Computed values

Q: What does SevenNet-l3i5 (machine-learned potential) give for zinc-blende MnSe (space group F-43m)?
A: The v$_L$ (polycrystal) is 3.867 km/s, the v$_t$ (polycrystal) is 1.129 km/s and the Debye temperature (elastic) is 129.0 K.
As measured, MnSe (cubic, Fm-3m) has a Debye temperature of 360 K.

Task: estimate the EAM (force field) result for Cr3Si-type Mo$_3$Pt.
Answer: v$_L$ (polycrystal) 5.667 km/s, v$_t$ (polycrystal) 2.912 km/s and Debye temperature (elastic) 385.0 K

Task: estimate the PBEsol result for Mn$_2$Fe$_2$CoPd$_2$Ni (space group Fmmm, orthorhombic).
Answer: v$_L$ (polycrystal) 5.042 km/s, v$_t$ (polycrystal) 2.555 km/s and Debye temperature (elastic) 367.8 K

Task: estimate the MACE-MPA-0 (machine-learned potential) result for InAl$_2$Ga$_2$BP$_6$ (space group Cm, monoclinic).
Answer: v$_L$ (polycrystal) 6.265 km/s, v$_t$ (polycrystal) 3.370 km/s and Debye temperature (elastic) 411.0 K

Task: estimate the PBEsol result for Mg4Sc6HfZr (space group I4/mmm).
Answer: v$_L$ (polycrystal) 5.138 km/s, v$_t$ (polycrystal) 2.956 km/s and Debye temperature (elastic) 344.8 K

Q: What does r²SCAN give for Sr$_4$O$_3$ (space group P-43m, cubic)?
A: The v$_L$ (polycrystal) is 4.207 km/s, the v$_t$ (polycrystal) is 1.975 km/s and the Debye temperature (elastic) is 221.8 K.

Q: What does PBEsol give for MoCu$_3$RuNi$_3$ (space group Pmm2, orthorhombic)?
A: The v$_L$ (polycrystal) is 5.645 km/s, the v$_t$ (polycrystal) is 2.650 km/s and the Debye temperature (elastic) is 389.7 K.

Q: What does SevenNet-l3i5 (machine-learned potential) give for CsVCl6 (space group F-43m)?
A: The v$_L$ (polycrystal) is 1.793 km/s, the v$_t$ (polycrystal) is 0.898 km/s and the Debye temperature (elastic) is 90.88 K.

Q: What does PBEsol+D3(BJ) give for Na$_6$TeSeH$_2$ (space group Fm-3m, cubic)?
A: The v$_L$ (polycrystal) is 4.537 km/s, the v$_t$ (polycrystal) is 2.805 km/s and the Debye temperature (elastic) is 349.6 K.

Task: estimate the r²SCAN result for La2CeSn3Bi6 (space group C2/m).
Answer: v$_L$ (polycrystal) 2.815 km/s, v$_t$ (polycrystal) 1.222 km/s and Debye temperature (elastic) 132.6 K

Q: What does PBEsol give for Mn2FeNi (space group I-4m2) (remark: doubtful)?
A: The v$_L$ (polycrystal) is 6.373 km/s, the v$_t$ (polycrystal) is 3.838 km/s and the Debye temperature (elastic) is 573.2 K.

Q: What does PBEsol give for HfZr$_2$Tl$_6$Ga$_3$ (space group Fmmm, orthorhombic)?
A: The v$_L$ (polycrystal) is 3.481 km/s, the v$_t$ (polycrystal) is 1.912 km/s and the Debye temperature (elastic) is 229.2 K.